Simulation summary

SevenNet-0 (machine-learned potential) gives InScYN3 (Imm2) a total energy with respect to the C2/m configuration with 57% unlike-atom pairs of -1.139 meV/atom.